r2SCAN shifted to the HSE06 gap gives LiSbS2 (R-3) a calculated onset above band gap of 0.42 eV, an onset of direct absorption at 10 per μm of 2.79 eV, a direct absorption at 589 nm of 0.00 per μm and an efficiency of an ideal solar cell 0.5 μm thick by direct absorption of 11.9 %. r2SCAN shifted to the HSE06 gap predicts that Ba2RhO5 (Pnma) has a calculated onset above band gap of 0.09 eV, an onset of direct absorption at 10 per μm of 1.88 eV, a direct absorption at 589 nm of 22 per μm and an efficiency of an ideal solar cell 0.5 μm thick by direct absorption of 27.4 %. r2SCAN shifted to the HSE06 gap gives Cu2TeSeS2 (Cmc21) a calculated onset above band gap of 0.24 eV, an onset of direct absorption at 10 per μm of 1.64 eV, a direct absorption at 589 nm of 50 per μm and an efficiency of an ideal solar cell 0.5 μm thick by direct absorption of 25.0 %. r2SCAN shifted to the HSE06 gap gives La2ZnRuO6 (P21/m) a calculated onset above band gap of 0.01 eV, an onset of direct absorption at 10 per μm of 1.92 eV, a direct absorption at 589 nm of 14 per μm and an efficiency of an ideal solar cell 0.5 μm thick by direct absorption of 23.6 %. r2SCAN shifted to the HSE06 gap predicts that Li3NpSb2Se6 (C2/m) has a calculated onset above band gap of 0.43 eV, an onset of direct absorption at 10 per μm of 2.58 eV, a direct absorption at 589 nm of 0.19 per μm and an efficiency of an ideal solar cell 0.5 μm thick by direct absorption of 14.4 %. r2SCAN+rVV10 shifted to the HSE06 gap predicts that SrSnOSe (Pnma) has a calculated onset above band gap of 0.27 eV, an onset of direct absorption at 10 per μm of 2.83 eV, a direct absorption at 589 nm of 0.46 per μm and an efficiency of an ideal solar cell 0.5 μm thick by direct absorption of 16.4 %. r2SCAN+U+rVV10 shifted to the HSE06 gap gives TlFeBr5 (P-1) a calculated onset above band gap of 0.09 eV, an onset of direct absorption at 10 per μm of 2.69 eV, a direct absorption at 589 nm of 0.00 per μm and an efficiency of an ideal solar cell 0.5 μm thick by direct absorption of 15.7 %. r2SCAN shifted to the HSE06 gap gives K2ZrRe2N6 (C2/m) a calculated onset above band gap of 0.85 eV, an onset of direct absorption at 10 per μm of 2.68 eV, a direct absorption at 589 nm of 0.44 per μm and an efficiency of an ideal solar cell 0.5 μm thick by direct absorption of 10.7 %. r2SCAN+rVV10 shifted to the HSE06 gap gives NaScPo2 (R-3m) a calculated onset above band gap of 0.67 eV, an onset of direct absorption at 10 per μm of 1.95 eV, a direct absorption at 589 nm of 16 per μm and an efficiency of an ideal solar cell 0.5 μm thick by direct absorption of 14.6 %. r2SCAN+rVV10 shifted to the HSE06 gap gives Ba3Ag3InTe6 (Cmc21) a calculated onset above band gap of 0.25 eV, an onset of direct absorption at 10 per μm of 2.42 eV, a direct absorption at 589 nm of 5.0 per μm and an efficiency of an ideal solar cell 0.5 μm thick by direct absorption of 27.6 %. r2SCAN+rVV10 shifted to the HSE06 gap predicts that Na3ScPu2Te6 (C2/m) has a calculated onset above band gap of 0.45 eV, an onset of direct absorption at 10 per μm of 2.84 eV, a direct absorption at 589 nm of 0.77 per μm and an efficiency of an ideal solar cell 0.5 μm thick by direct absorption of 16.0 %. r2SCAN+rVV10 shifted to the HSE06 gap predicts that Ba2MnS3 (Cmcm) has a calculated onset above band gap of 0.54 eV, an onset of direct absorption at 10 per μm of 3.40 eV, a direct absorption at 589 nm of 0.00 per μm and an efficiency of an ideal solar cell 0.5 μm thick by direct absorption of 2.7 %. r2SCAN shifted to the HSE06 gap gives SrCuAlSe3 (P21/m) a calculated onset above band gap of 0.05 eV, an onset of direct absorption at 10 per μm of 3.21 eV, a direct absorption at 589 nm of 0.87 per μm and an efficiency of an ideal solar cell 0.5 μm thick by direct absorption of 21.0 %. r2SCAN+rVV10 shifted to the HSE06 gap predicts that KP15 (P-1) has a calculated onset above band gap of 0.34 eV, an onset of direct absorption at 10 per μm of 2.61 eV, a direct absorption at 589 nm of 0.00 per μm and an efficiency of an ideal solar cell 0.5 μm thick by direct absorption of 13.8 %. r2SCAN+rVV10 shifted to the HSE06 gap gives InPu2Br6 (P-31m) a calculated onset above band gap of 0.00 eV, an onset of direct absorption at 10 per μm of 0.64 eV, a direct absorption at 589 nm of 0.59 per μm and an efficiency of an ideal solar cell 0.5 μm thick by direct absorption of 8.1 %. r2SCAN+rVV10 shifted to the HSE06 gap predicts that Rb2Pu2HfS6 (C2/m) has a calculated onset above band gap of 0.22 eV, an onset of direct absorption at 10 per μm of 3.16 eV, a direct absorption at 589 nm of 0.00 per μm and an efficiency of an ideal solar cell 0.5 μm thick by direct absorption of 9.9 %. r2SCAN+rVV10 shifted to the HSE06 gap predicts that Tl3Bi3PaSe8 (R-3m) has a calculated onset above band gap of 0.00 eV, an onset of direct absorption at 10 per μm of 2.51 eV, a direct absorption at 589 nm of 1.5 per μm and an efficiency of an ideal solar cell 0.5 μm thick by direct absorption of 28.5 %. r2SCAN+rVV10 shifted to the HSE06 gap predicts that La7RuBr12 (R-3) has a calculated onset above band gap of 0.01 eV, an onset of direct absorption at 10 per μm of 0.52 eV, a direct absorption at 589 nm of 11 per μm and an efficiency of an ideal solar cell 0.5 μm thick by direct absorption of 11.7 %. r2SCAN shifted to the HSE06 gap predicts that ordered PtSe0.5S0.5 (P-4m2) has a calculated onset above band gap of 0.53 eV, an onset of direct absorption at 10 per μm of 2.35 eV, a direct absorption at 589 nm of 1.2 per μm and an efficiency of an ideal solar cell 0.5 μm thick by direct absorption of 19.8 %. r2SCAN+U shifted to the HSE06 gap gives CeMn2UO8 (I-4) a calculated onset above band gap of 0.02 eV, an onset of direct absorption at 10 per μm of 2.13 eV, a direct absorption at 589 nm of 8.7 per μm and an efficiency of an ideal solar cell 0.5 μm thick by direct absorption of 25.4 %. r2SCAN shifted to the HSE06 gap predicts that RaSrPb2O6 (Pmc21) has a calculated onset above band gap of 0.39 eV, an onset of direct absorption at 10 per μm of 1.68 eV, a direct absorption at 589 nm of 15 per μm and an efficiency of an ideal solar cell 0.5 μm thick by direct absorption of 22.2 %. r2SCAN+U shifted to the HSE06 gap gives AcMn2PaO8 (I-4) a calculated onset above band gap of 0.04 eV, an onset of direct absorption at 10 per μm of 3.08 eV, a direct absorption at 589 nm of 0.00 per μm and an efficiency of an ideal solar cell 0.5 μm thick by direct absorption of 7.6 %. r2SCAN+rVV10 shifted to the HSE06 gap predicts that Rb3Sc2NpS6 (C2/m) has a calculated onset above band gap of 0.05 eV, an onset of direct absorption at 10 per μm of 2.25 eV, a direct absorption at 589 nm of 6.2 per μm and an efficiency of an ideal solar cell 0.5 μm thick by direct absorption of 25.3 %. r2SCAN+U shifted to the HSE06 gap gives CuNiGaF6 (P-31c) a calculated onset above band gap of 0.25 eV, an onset of direct absorption at 10 per μm of 3.07 eV, a direct absorption at 589 nm of 0.00 per μm and an efficiency of an ideal solar cell 0.5 μm thick by direct absorption of 10.0 %.